Calculated properties

interstitial O at the Σ9 symmetric tilt grain boundary (221)[1-10] in NiAl (CsCl prototype), one solute atom per 0.74 nm² by RPBE (remark: not checked against measurements) -> lowest segregation energy relative to an interstitial site in bulk NiAl (negative = favored) -1.77 eV
zinc-blende AlAs in F-43m, Zr_Al, charge +1, no free-carrier scattering, 1e20 defects/cm³ by PBEsol (partly with r²SCAN force constants) + T-matrix and Boltzmann transport (remark: the same calculation in r2SCAN missed its lab check on dopants that give free carriers; the defect's scattering is probably a little low) -> phonon thermal conductivity at room temperature with defect-induced force-constant changes but no mass difference 30.2 W/m·K